KLiS (P4/nmm) was studied in WC, where its calculated smallest direct gap equals 3.159 eV.
AlSb (+2.25% uniaxial strain along [111]) was studied in HSE06@PBE, where its calculated smallest direct gap equals 2.023 eV. Measurements on unstrained AlSb (zincblende, F-43m) find a smallest direct gap of 2.22 eV.
Within PBEsol, MgZnTe2 (P-4m2) (+1% biaxial strain in the (001) plane) is found to have a calculated smallest direct gap of 1.474 eV.
Within HSE06@PBE, AlAs is found to have a calculated smallest direct gap of 2.780 eV. Experimentally, it has a smallest direct gap of 3.02 eV (298 K, at zone centre).